Calculated properties

Calculations on Sc2MgSe4 [P6_122, hexagonal] with r²SCAN yield a bulk modulus of 63 GPa.
With r²SCAN, we obtain for Hf6Ge11 [P1] a formation energy of -0.5 eV per atom.
Calculations on SnMgI4 [Imma, orthorhombic] with r²SCAN yield a bulk modulus of 13 GPa.
Calculations on K5(CN2)2Br [I4/mmm] with r2SCAN+rVV10 yield a bulk modulus of 35 GPa.